- O vacancy with 2 La in place of Hf and Zr beside it near the interface of orthorhombic Hf0.5Zr0.5O2(100) on amorphous Al2O3, a-Al2O3 side of interface 1, d = 0.0 Å: HISS (remark: one site in one model; a lower structure may be missing; a hybrid's energy for a metal is a doubtful reference; not checked against measurements) passivation reaction energy (negative if exothermic) exchanging atoms with double hcp La, hcp Hf and hcp Zr (Fermi level at mid-gap of orthorhombic Hf0.5Zr0.5O2) 2.93 eV
- In-Ga-O in the amorphous phase (In:Ga at. ratio 1:5), O atom (neighbours Ga at 1.86 Å (which has 4 O), Ga at 1.92 Å (5 O), In at 2.12 Å (5 O); 3.59 Å from the defect) at an O vacancy (charge 0; the missing O was bonded to 1 In and 2 Ga; nearest metals Ga at 1.5 Å, In at 1.8 Å, Ga at 2.3 Å, Ga at 3.2 Å and Ga at 3.4 Å): LAK ΔSCF on r²SCAN geometries (remark: not checked against measurements; a learned potential made the glass) ΔEB(O 1s) with respect to the pristine-film O average -0.15 eV
- chlorine-terminated Ge(111) surface, reaction GeCl2(g) + Cl* → GeCl3* (insertion in a surface bond) at a surface Ge atom, lateral cell area of 1.25 nm²: RPBE//r²SCAN+rVV10 (remark: not checked against measurements) Ea (relative to the adsorbed state) 1.48 eV, ΔETS with reactants at infinite separation as reference 1.63 eV, activation energy for the back reaction 0.65 eV, overall reaction barrier, maximum energy rise from any state to a subsequent state 1.63 eV
- β-Si3N4(0001) with 6.0 NH2/nm² and 6.0 NH/nm², band of the bend of NH bonded to two Si (mixed with the antisymmetric Si-N stretch of NH bonded to two Si; one mode per cell) at the reacting site after the step N-H* + Hf(OMe)4 → N-Hf(OMe)3* + MeOH, A_cell = 1.5 nm²: GGA-PBEsol (remark: such values missed their lab check in r2SCAN+rVV10; the product may have lower forms) harmonic frequency 1113 cm⁻¹
- rutile SnO2 (space group P42/mnm), Ca on Sn's site, net spin 2 μB at charge 0 and 1 μB at charge -1: r²SCAN (remark: the spin is unsure; this method missed its lab check) transition level ε(-1/0) measured from the VBM 0.06 eV, transition level ε(-1/0) measured down from the CBM 1.71 eV
- the reaction H2* → 2 H* on Al-terminated Al3Ta(110) precovered with 10.0 C per nm², 1.4 nm² cell: rev-vdW-DF2 (remark: not checked against measurements; the surface itself rearranges; the layer rearranges into a lower form than its reference; may include a further rebuilding of the surface; the products may have a lower form, or attract) ΔEr (each adsorbed species calculated separately) -0.77 eV
- amorphous In-Ga-Zn-O (In:Ga:Zn = 2:1:2), O atom (neighbours Zn at 1.91 Å (which has 4 O), Ga at 1.94 Å (5 O), Ga at 1.97 Å (5 O), Zn at 2.25 Å (5 O)), quenched structure 6, no defects, broadening of 1 eV, energy axis shifted so the ZnO peak matches experiment: LAK with a full core hole on r²SCAN geometries (remark: such values missed their lab check; a learned potential made the glass) oxygen K-edge XAS onset (0.25 Mb cross-section threshold) 532.50 eV, center of gravity of the O K-edge absorption from 528 to 548 eV 539.12 eV, O K-edge NEXAFS peak position (1st of 3) 534.2 eV, O K-edge photoabsorption peak location (no. 2 of 3) 540.7 eV, hν at O K-edge XAS peak 3 of 3 546.1 eV
- TiI3 + GeH3I abstraction channel of the gas-phase TiI4 + GeH3 reaction: ωB97X-D3(BJ) ΔrS(298 K, 1 bar) 25.4 J/(mol K), ΔZPE of reaction 7.0 kJ mol⁻¹